Computed values

According to PBE0, Ca3La2Ag3GaF18 (P1) (no spin) has a theoretical least direct gap of 5.37 eV and a density of 5.07 g/cm³.

According to the study of a defect (r2SCAN, along one configuration coordinate), substitutional chromium on the aluminum site in indium aluminum phosphide InAl3P4 (P-43m, No. 215) has a width of the defect's emission band at half its height, at 300 K of 0.24 eV and a defect's Huang-Rhys factor of 5.1.

At the r2SCAN0 level, Sr8LaZr7O24 (P-1) (remark: the magnetic order is undecided) shows a magnetic moment of 0.0 μB per atom.

At the HSE06 level, InAl7Ge8O28 (P1, No. 1) shows a volume of 12 Å³ per atom.

At the r2SCAN level, Na7Sr8Mn8AgH48 (Cm) (remark: the magnetic order is undecided) shows a largest atomic moment of 1.54 μB, a magnetisation of 0.23 T and a lead of parallel spins over the best other order of 1 meV per magnetic atom.

According to r2SCAN+rVV10, Sm10Sb3Te3 (P-62m, No. 189) has a shear modulus of 38 GPa and a Young's modulus of 97 GPa.

At the HSE06 level, the copper beryllium tin telluride Cu2BeSnTe4 (I-4, No. 82) shows a theoretical least direct gap of 0.98 eV and a theoretical band gap with spin-orbit coupling of 0.52 eV.

At the r2SCAN level, the calcium aluminum oxide Ca6Al2O (C2/m, No. 12) shows a volume of 27 Å³ per atom.

According to r2SCAN, Hf12Zr24C36O (P2/m) (no spin) has a density of 8.49 g/cm³, a cohesive energy of 7.74 eV/atom and a states at Fermi level of 0.155 per eV per atom.

At the a learned potential, on slabs that it relaxed and DFT didn't level, the strontium manganese arsenide Sr2MnAs2 (Cmc21, No. 36) (face: (0 1 0)) shows a mean surface energy of the equilibrium shape, from slabs that a learned potential relaxed and DFT didn't of 0.85 J/m², a share of the equilibrium shape on its main form of face, from slabs that a learned potential relaxed and DFT didn't of 31 %, a flatness of the equilibrium shape, from slabs that a learned potential relaxed and DFT didn't of 1.037, an elongation of the equilibrium shape, from slabs that a learned potential relaxed and DFT didn't of 1.02, a sphericity of the equilibrium shape, from slabs that a learned potential relaxed and DFT didn't of 0.95 and a share of the equilibrium shape on {010}, from slabs that a learned potential relaxed and DFT didn't of 5 %.

At the r2SCAN level, the (111) surface plane of Mg-Hf-Ir compound MgHfIr2 (Fm-3m, No. 225) shows a surface energy of 2.6 J/m².

At the HSE06 level, NaGeBO4 (I-4, No. 82) shows a volume of 11 Å³ per atom.

At the the study of a defect (r2SCAN, against HSE06's band edges, with one trapped carrier's self-interaction removed) level, substitutional mercury on the aluminum site in Ga2Al4O8(O2) (Pnnm, No. 58) shows a defect's formation energy in mid-gap, under the growth that favours it of 1.65 eV.

According to r2SCAN, the (010) surface of AgPtAsS2 (Cmc21) has an ionization energy of 4.4 eV.

According to PBEsol, the (105) Sc3P2S surface (Immm, No. 71) has a surface energy of 1.0 J/m².

At the r2SCAN level, the copper gallium aluminum oxide Cu2GaAlO4 (P-3m1, No. 164) shows a theoretical least direct gap of 2.62 eV.